First-principles data

formula	symmetry	functional	binding energy E_bind of the lowest momentum-direct exciton [eV]	n(589 nm) with excitonic effects
CH4N2Se	P4/nmm	G0W0+BSE	1.831	1.774